The (001) surface of rock-salt ScN (Fm-3m) (9.0 Å film) was studied in DFT-PBE, where its average nearest-neighbor distance equals 2.194 angstrom, its vertical distance between the film's topmost and bottommost nuclei equals 6.677 angstrom and its minimum nearest-neighbour distance equals 2.184 angstrom.
A (001)-oriented surface of B20 manganese monosilicide (P2_13, #198) (9.1 Å film) was studied in DFT-PBE, where its average nearest-neighbor distance equals 2.333 angstrom, its vertical distance between the film's topmost and bottommost nuclei equals 7.632 angstrom and its minimum nearest-neighbour distance equals 2.293 angstrom.
A (11-20)-oriented surface of Hg2SeTe (P3m1, #156) (9.1 Å film) was studied in DFT-PBE, where its average nearest-neighbor distance equals 2.699 angstrom, its vertical distance between the film's topmost and bottommost nuclei equals 7.584 angstrom and its minimum nearest-neighbour distance equals 2.638 angstrom.
A (110)-oriented surface of ZrHfC2 (P4/mmm, #123) (4.6 Å film) was studied in DFT (LDA), where its average nearest-neighbor distance equals 2.183 angstrom, its vertical distance between the film's topmost and bottommost nuclei equals 2.223 angstrom and its minimum nearest-neighbour distance equals 2.159 angstrom.
Within DFT-PBEsol, a (010)-oriented surface of HfTi2CN2 (Imm2, #44) (4.3 Å film) is found to have an average nearest-neighbor distance of 2.089 angstrom, a vertical distance between the film's topmost and bottommost nuclei of 2.350 angstrom and a minimum nearest-neighbour distance of 2.059 angstrom.
The (010) surface of LaTaO4 (Cmc21) (7.3 Å film) was studied in DFT-PBEsol, where its average nearest-neighbor distance equals 2.018 angstrom, its vertical distance between the film's topmost and bottommost nuclei equals 5.650 angstrom and its minimum nearest-neighbour distance equals 1.872 angstrom.
A sheet of VSnS4 (C2/m) (1 layer) was studied in PBE+D3(BJ), where its average nearest-neighbor distance equals 2.415 angstrom, its vertical height h between the lowest and highest atoms equals 2.895 angstrom, its cell length a equals 3.429 angstrom and its b lattice parameter equals 6.223 angstrom.
Within DFT-PBEsol, a (110)-oriented surface of rock-salt yttrium mononitride (3.4 Å film) is found to have an average nearest-neighbor distance of 2.145 angstrom, a vertical distance between the film's topmost and bottommost nuclei of 1.446 angstrom and a minimum nearest-neighbour distance of 2.145 angstrom.
Within DFT-PBEsol, a (111) film of Sn (about 8 Å thick, with Ge for the outermost Sn) is found to have an average nearest-neighbor distance of 2.952 angstrom, a vertical height h between the lowest and highest atoms of 4.466 angstrom and a minimum distance d_min from a substitution site to any atom in the rest of the slab of 2.952 angstrom.
Within DFT-PBEsol, a (10-10)-oriented surface of Al3Cu2Ni (P-3m1, #164) (14.3 Å film) is found to have an average nearest-neighbor distance of 2.475 angstrom, a vertical distance between the film's topmost and bottommost nuclei of 13.07 angstrom and a minimum nearest-neighbour distance of 2.426 angstrom.
A (001)-oriented surface of MoW (Imma, #74) (17.8 Å film) was studied in DFT-r2SCAN, where its average nearest-neighbor distance equals 2.701 angstrom, its vertical distance between the film's topmost and bottommost nuclei equals 15.59 angstrom and its minimum nearest-neighbour distance equals 2.636 angstrom.
A (001)-oriented surface of Nb2CrCN2 (Immm, #71) (13.8 Å film) was studied in DFT-PBEsol, where its average nearest-neighbor distance equals 2.087 angstrom, its vertical distance between the film's topmost and bottommost nuclei equals 12.20 angstrom and its minimum nearest-neighbour distance equals 2.026 angstrom.
A (100)-oriented surface of GaIn2As2Sb (Imm2, #44) (8.6 Å film) was studied in DFT-r2SCAN, where its average nearest-neighbor distance equals 2.548 angstrom, its vertical distance between the film's topmost and bottommost nuclei equals 7.243 angstrom and its minimum nearest-neighbour distance equals 2.422 angstrom.
A (100)-oriented surface of MoW2Si6 (Fmmm, #69) (6.8 Å film) was studied in DFT-PBE, where its average nearest-neighbor distance equals 2.550 angstrom, its vertical distance between the film's topmost and bottommost nuclei equals 4.622 angstrom and its minimum nearest-neighbour distance equals 2.522 angstrom.
Within PBE+D3(BJ), an isolated sheet of Ga4Te2SeS (Cm, #8) (3 layers) is found to have an average nearest-neighbor distance of 2.481 angstrom, a vertical height h between the lowest and highest atoms of 21.47 angstrom and an average layer spacing d_avg of 8.131 angstrom.
An isolated sheet of CdI2-type ferrous bromide (2 layers) was studied in rev-vdW-DF2, where its average nearest-neighbor distance equals 2.602 angstrom, its vertical height h between the lowest and highest atoms equals 9.243 angstrom and its average layer spacing d_avg equals 6.224 angstrom.
A (010)-oriented surface of orthorhombic zinc monoantimonide (3.8 Å film) was studied in DFT-PBEsol, where its average nearest-neighbor distance equals 2.542 angstrom, its vertical distance between the film's topmost and bottommost nuclei equals 2.128 angstrom and its minimum nearest-neighbour distance equals 2.493 angstrom.
The (11-20) surface of CaAl2Si2 (P-3m1) (6.2 Å film) was studied in DFT-PBEsol, where its average nearest-neighbor distance equals 2.580 angstrom, its vertical distance between the film's topmost and bottommost nuclei equals 4.517 angstrom and its minimum nearest-neighbour distance equals 2.461 angstrom.
A (110) slab of NiPd (about 9 Å thick ({100} on the underlying cubic axes), with Cu for the outermost Pd) was studied in DFT-PBEsol, where its average nearest-neighbor distance equals 2.491 angstrom, its vertical height h between the lowest and highest atoms equals 7.285 angstrom and its minimum distance d_min from a substitution site to any atom in the rest of the slab equals 2.484 angstrom.
A (100)-oriented surface of indium(I) iodide (Cmcm, #63) (4.7 Å film) was studied in DFT-r2SCAN, where its average nearest-neighbor distance equals 3.210 angstrom, its vertical distance between the film's topmost and bottommost nuclei equals 2.744 angstrom and its minimum nearest-neighbour distance equals 3.210 angstrom.
Within PBE+D3(BJ), an isolated sheet of Cd3ZnSe4 (I-42m, #121) (1 layer) is found to have an average nearest-neighbor distance of 2.631 angstrom, a vertical height h between the lowest and highest atoms of 3.110 angstrom and a cell length a of 6.180 angstrom.
Within DFT-PBEsol, a (110)-oriented surface of scandium tantalate (I4_1md, #109) (9.5 Å film) is found to have an average nearest-neighbor distance of 1.922 angstrom, a vertical distance between the film's topmost and bottommost nuclei of 9.131 angstrom and a minimum nearest-neighbour distance of 1.840 angstrom.
A (11-20)-oriented surface of Pb4S3Se (R-3m, #166) (6.3 Å film) was studied in DFT-PBEsol, where its average nearest-neighbor distance equals 2.783 angstrom, its vertical distance between the film's topmost and bottommost nuclei equals 4.201 angstrom and its minimum nearest-neighbour distance equals 2.714 angstrom.
A (010)-oriented surface of Zn2Mg3O5 (Immm, #71) (6.4 Å film) was studied in DFT-PBEsol, where its average nearest-neighbor distance equals 2.100 angstrom, its vertical distance between the film's topmost and bottommost nuclei equals 4.325 angstrom and its minimum nearest-neighbour distance equals 2.074 angstrom.